Computed values

| Formula | Symmetry | Functional | Remark | net magnetic moment μ [μB/atom] |
|---|---|---|---|---|
| TiHoGe | P4/nmm, no. 129 | r2SCAN meta-GGA | 4f moments left out | 0.16 |